formula	space group	method	harmonic vibrational heat capacity per unit volume at 298 K calculated with r2SCAN [MJ/(m³·K)]
Mg3Al2Si3O12	Ia-3d	r²SCAN	2.88
trigonal Li18ZnNi3Mn4C8O24F18	No. 143	derived from harmonic phonons (r2SCAN, with PBEsol+U's Born charges)	3.26
hexagonal MoNiN2	No. 194	r2SCAN, harmonic	3.2
Li2Ni19Si6O32	R3m	derived from harmonic phonons (r2SCAN, with PBEsol+U's Born charges)	3.27